Calculated properties

[r2SCAN on r2SCAN+rVV10 geometries] amorphous SiOCN containing 11 atomic percent hydrogen (modeled as Si₄₀O₄₀N₁₈C₁₀H₁₄), one Ar atom, at one cell's lowest site, centred 2.72 Å from the nearest atom of the undisturbed glass, closest contact Ar to H 2.73 Å (remark: not checked against measurements; the glass is a bond-switching model): ΔE_sol (free gas → dissolved state, negative if exothermic) = -0.09 eV
[RPBE on r2SCAN geometries] moly disilicide (I4/mmm, tetragonal), platinum interstitial defect (remark: not checked against measurements; may not be converged with the cell's size): dissolution energy of Pt, referenced to bulk Pt = 3.64 eV
[PBEsol on r2SCAN geometries] Ru atom dissolved interstitially in amorphous Ru₇₂B₂₈, relaxed from the largest voids, mean over sites (remark: not checked against measurements; a learned potential made the glass): dissolution energy relative to bulk Ru = 0.78 eV
[DD-PBE0 on r2SCAN geometries] Ru atom dissolved interstitially in amorphous Si₄O₅N₂, charge -1, Fermi level at mid-gap, mean over cells' lowest sites (remark: not checked against measurements; a learned potential made the glass): incorporation energy relative to an isolated Ru atom = -1.38 eV
[r2SCAN] interstitial Ca in amorphous SiBCN containing 8% H, charge +2, Fermi level at mid-gap, mean over cells' lowest sites (remark: not checked against measurements; the glass is a bond-switching model; the guest binds to a flaw of the glass in some cells; the glass settled further in some cells): dissolution energy relative to bulk Ca = -1.64 eV, incorporation energy relative to an isolated Ca atom = -3.74 eV
[rev-vdW-DF2 on r2SCAN+rVV10 geometries] amorphous Ta2O5, one Ar atom, at one cell's lowest site, centred 2.59 Å from the nearest atom of the undisturbed glass, closest contact Ar to O 2.76 Å (remark: not checked against measurements; a learned potential made the glass): ΔE_sol (free gas → dissolved state, negative if exothermic) = 0.29 eV
[rev-vdW-DF2 on r2SCAN+rVV10 geometries] HfO₂ glass, one N2 molecule, at one cell's lowest site, centred 2.18 Å from the nearest atom of the undisturbed glass, closest contact N to O 2.34 Å (remark: not checked against measurements; a learned potential made the glass; for the intact gas, which may also react with the glass): ΔE_sol (free gas → dissolved state, negative if exothermic) = 1.47 eV
[optB86b-vdW on r2SCAN geometries] tantalum monocarbide (Fm-3m, cubic), platinum interstitial defect (remark: not checked against measurements; it pushes an atom of C off its site): dissolution energy of Pt, referenced to bulk Pt = 8.62 eV
[PBEsol on r2SCAN geometries] dititanium nitride (P4₂/mnm, tetragonal), manganese-on-nitrogen substitution (remark: not checked against measurements): heat of solution of manganese (references: bulk Mn, N₂) = 6.80 eV
[r2SCAN] RuSi (Pm-3m), interstitial F, most stable site, F next to 1 Si, host Si displaced off the lattice sites, F taken from HF with release of H2 (remark: not checked against measurements): energy of solution ΔE_sol (ZPE not included) = 5.14 eV, zero-point-corrected energy of solution ΔE_sol = 5.11 eV
[r2SCAN+rVV10 on rescaled r2SCAN geometries] scandium trialuminide (Pm-3m, cubic), N at a vacancy trap on the Al sublattice, N next to 3 Al and 2 Sc, including the vacancy's formation, N taken from NH3 with release of H2, removed Al referred to the pure element (remark: not checked against measurements): energy of solution ΔE_sol (ZPE not included) = 1.14 eV, solution energy E_sol with r²SCAN ZPE = 0.72 eV
[PBEsol on r2SCAN geometries] cobalt disilicide (Fm-3m, cubic), aluminum-on-silicon substitution, rich limits set by the pure elements or spontaneous vacancies, ignoring other compounds (remark: not checked against measurements): Al impurity formation energy in the Co-rich limit, referenced to bulk Al = -0.50 eV, Al impurity formation energy in the Si-rich limit, referenced to bulk Al = 0.37 eV
[rev-vdW-DF2 on r2SCAN+rVV10 geometries] Si₃N₄ glass, one He atom, at one cell's lowest site, centred 2.7 Å from the nearest atom of the undisturbed glass, closest contact He to N 2.71 Å (remark: not checked against measurements; a learned potential made the glass): ΔE_sol (free gas → dissolved state, negative if exothermic) = 0.08 eV
[r2SCAN+rVV10 on r2SCAN geometries] interstitial metal atom, Co, in a-SiN:H with hydrogen concentration of 20 at.%, charge +1, Fermi level at mid-gap, mean over cells' lowest sites (remark: not checked against measurements; the glass is a bond-switching model; the glass settled further in some cells): dissolution energy relative to bulk Co = 1.70 eV, incorporation energy relative to an isolated Co atom = -3.19 eV
[rev-vdW-DF2 on r2SCAN+rVV10 geometries] porous OSG (SiCOH) network of composition Si₂₇C₁₈O₄₅H₅₄ with three Si atoms for every two methyl groups, one He atom, at one cell's lowest site, centred 2.74 Å from the nearest atom of the undisturbed glass, closest contact He to H 2.78 Å (remark: not checked against measurements; the glass is a bond-switching model): ΔE_sol (free gas → dissolved state, negative if exothermic) = -0.04 eV
[rev-vdW-DF2 on r2SCAN+rVV10 geometries] amorphous Si₄₄N₆₂H₂₆ (a model of SiN:H at 20 at.% H concentration), one He atom, at one cell's lowest site, centred 2.25 Å from the nearest atom of the undisturbed glass, closest contact He to H 2.29 Å (remark: not checked against measurements; the glass is a bond-switching model): ΔE_sol (free gas → dissolved state, negative if exothermic) = 0.02 eV
[r2SCAN+rVV10] SiO₂ in a low-density amorphous state, one CH4 molecule, at one cell's lowest site, centred 3.25 Å from the nearest atom of the undisturbed glass, closest contact H to O 2.67 Å (remark: not checked against measurements; the glass is a bond-switching model): ΔE_sol (free gas → dissolved state, negative if exothermic) = -0.27 eV, zero-point correction to the dissolution energy = 0.04 eV
[RPBE on r2SCAN geometries] TiSi2 (Fddd), Sn on Ti's site, rich limits set by the pure elements or spontaneous vacancies, ignoring other compounds (remark: not checked against measurements): Sn impurity formation energy in the Ti-rich limit, referenced to bulk Sn = 4.54 eV, Sn impurity formation energy in the Si-rich limit, referenced to bulk Sn = 2.99 eV
[RPBE on rescaled r2SCAN geometries] ruthenium metal (P6₃/mmc, hexagonal), C bound to a monovacancy, C next to 5 Ru, including the vacancy's formation, C taken from diamond (remark: not checked against measurements): energy of solution ΔE_sol (ZPE not included) = 3.25 eV
[optB86b-vdW on r2SCAN geometries] TaN (P-6m2), Ni on N's site (remark: not checked against measurements; may not be converged with the cell's size): heat of solution of nickel (references: bulk Ni, N₂) = 7.73 eV
[PBEsol on r2SCAN geometries] dimolybdenum nitride (I4₁/amd, tetragonal), nickel-on-nitrogen substitution, rich limits set by the pure elements or spontaneous vacancies, ignoring other compounds (remark: not checked against measurements; the host's order may not be its lowest; the perfect host can distort, which makes this less sure): Ni impurity formation energy in the Mo-rich limit, referenced to bulk Ni = 3.52 eV, Ni impurity formation energy in the N-rich limit, referenced to bulk Ni = 4.12 eV
[RPBE on rescaled r2SCAN geometries] copper dialuminide (I4/mcm, tetragonal), P at a vacancy trap on the Cu sublattice, P next to 2 Cu and 8 Al, including the vacancy's formation, P taken from PH3 with release of H2, removed Cu referred to the pure element (remark: not checked against measurements): energy of solution ΔE_sol (ZPE not included) = 0.91 eV, solution energy E_sol with r²SCAN ZPE = 0.72 eV
[r2SCAN+rVV10] amorphous sp²-bonded BN, one N2 molecule, at one cell's lowest site, centred 2.8 Å from the nearest atom of the undisturbed glass, closest contact N to B 2.72 Å (remark: not checked against measurements; the glass is a bond-switching model; for the intact gas, which may also react with the glass): ΔE_sol (free gas → dissolved state, negative if exothermic) = -0.14 eV, zero-point correction to the dissolution energy = 0.04 eV
[RPBE on r2SCAN geometries] Ti atom dissolved interstitially in amorphous TaC, relaxed from the largest voids, mean over sites (remark: not checked against measurements; a learned potential made the glass; the glass settled further at some sites): dissolution energy relative to bulk Ti = -2.01 eV